Au4Li3NaBr8 in R-3m, rhombohedral; PET-OMat-S (machine-learned potential); bulk modulus: 15 GPa
NaAg4Cl5 in I4/mmm; HSE06; computed smallest direct gap: 3.987 eV
Mg2Cd8S6Te3Se in Pm; PBEsol+D3(BJ) (remark: doubtful: it includes the strain energy of another functional's geometry); formation energy: -0.58 eV per atom
double perovskite strontium aluminum tantalate, Na_Ta center, 1 in 4; PBEsol; lattice constant a: 7.823 Å; mean distance from the doped site to its 6 nearest neighbours: 2.123 Å; change in volume per atom: 2.096 %
C3NH5Br in P-1, triclinic, freestanding sheet, 2 layers; HLE17; electron affinity: 4.20 eV
Al7Cu2Co5 in P4/mmm, tetragonal; HSEsol; elastic constant C33: 257.9 GPa; elastic constant C44: 148.8 GPa; Poisson's ratio (Hill average): 0.226
lanthanum(III) selenide in P21/m, monoclinic, (010) surface plane, 10.6 Å film; HISS; ionization energy: 6.39 eV
ZnSb2 in P21/c, monoclinic, (001) surface plane, 4.3 Å film; HSE06; surface energy: 0.42 J/m²
CuIr2Mg3 in C2/m, monoclinic, Ni_Ir center, 1 in 8; r2SCAN; lattice constant a: 4.300 Å; lattice constant b: 12.96 Å; lattice constant c: 3.163 Å; mean distance from the doped site to its 14 nearest neighbours: 2.846 Å; change in volume per atom: -0.454 %
Sr4Sb2N, (100) film, about 10 Å thick (on the ordered crystal's own axes); HSEsol+SOC; computed band gap: 0.00 eV
NiMo4Ta5 in P4/mmm, tetragonal; r2SCAN; volume: 16.2 Å³ per atom
AlIn2Zr in I4/mmm, tetragonal, Si_Al center, 1 in 9; r2SCAN+SOC (remark: doubtful: it includes the strain energy of another functional's geometry); substitution energy: 0.10 eV